Simulation summary

PBEsol at r2SCAN's lattice gives the C_O–Si_Zr complex in monoclinic zirconia [P2_1/c, #14] (charge state -2, 4-fold coordinated O site, C1 symmetry) (remark: the structure may be metastable in r2SCAN) a mean distance from Si to 3 O neighbours (for the defect's Si) of 1.697 Å and a bond length C-Si (at the defect) of 1.825 Å.